Simulation summary

Q: What does GGA-PBEsol give for ordered Mg0.4Cd0.2Zn0.4Te [#44] (-1.5% (010) biaxial strain)?
A: The elastic strain energy is 3.203 meV/atom and the mean in-plane stress σ∥ (positive = tensile) is -1.095 GPa.

Task: estimate the SevenNet-l3i5 (machine-learned potential) result for TaNbO5 [#10] (-0.75% [010] uniaxial strain).
Answer: elastic strain energy 0.337 meV/atom and axial stress under uniaxial loading (tensile positive) -0.746 GPa

Q: What does PET-MAD-S 1.6 (machine-learned potential) give for VN [#186] (+0.5% (0001) biaxial strain)?
A: The elastic strain energy is 0.352 meV/atom and the mean in-plane stress σ∥ (positive = tensile) is 1.061 GPa.

Q: What does r²SCAN give for ordered Mg0.25Zn0.75O [#25] (+1.6% strain along the [100] axis, no transverse cell relaxation)?
A: The elastic strain energy is 1.867 meV/atom and the axial stress under uniaxial loading (tensile positive) is 3.519 GPa.